{"compound": "Ga2AsN", "space_group": "P-4m2", "method": "MACE-MPA-0 (machine-learned potential)", "energy of mixing from GaN and GaAs in the F-43m structure [meV/atom]": 296.5}